DFT results

Compound  Method  Closest C(ads)–Ir(surf) contact [Å]  r(F–C) within the adsorbate [Å]
CF$_{2}$ on Ir(111)  rev-vdW-DF2  2.07  1.37